Simulation summary

| Crystal | Symmetry | System | Method | Result | experiment |
|---|---|---|---|---|---|
| Ta$_2$WMoN$_4$ | P3m1, trigonal | at 4 gigapascals | PBEsol | volume 10.2 Å³ per atom | - |
| ordered NaBr$_{0.5}$I$_{0.5}$ | R-3m, rhombohedral | - | r2SCAN | transverse speed of sound in a polycrystal 1.827 km/s; elastic Debye temperature 194.3 K | - |
| DyInCu$_3$Au | R3m, rhombohedral | - | MACE-MPA-0 (machine-learned potential) | elastic constant C44 28.92 GPa; Poisson's ratio (Hill average) 0.355; longitudinal speed of sound in a polycrystal 3.624 km/s; transverse speed of sound in a polycrystal 1.720 km/s; elastic Debye temperature 224.0 K | - |
| InGaO$_3$ | P6$_1$, hexagonal | [0001] axis strained uniaxially by -1% | HSE06 | calculated band gap 3.65 eV | unstrained InGaO3 (β-Ga2O3 type, C2/m): band gap = 3.3 eV (approximate) |
| ZrAu$_3$ | Pmmn, orthorhombic | +1.5% (010) biaxial strain | HSE06 | volume 18.4 Å³ per atom | - |
| HfOI$_2$ | R3m, rhombohedral | at 1 gigapascals | PBE0 | onset of strong absorption (10 per μm) 3.972 eV; reflectance at 589 nm 21.03 %; refractive index at 589 nm 2.694; extinction coefficient at 589 nm 0.000; refractive index at 193 nm 2.077; extinction coefficient at 193 nm 1.337 | - |
| Sc2CuAgO4 | P-6m2 | - | MACE-MPA-0 (machine-learned potential) | elastic constant C44 12.04 GPa; Poisson's ratio (Hill average) 0.366 | - |
| IrCo3 | Pm-3m | on the lattice of IrPd3 | rMS-RPBEl | net magnetic moment 1.74 μB per atom | - |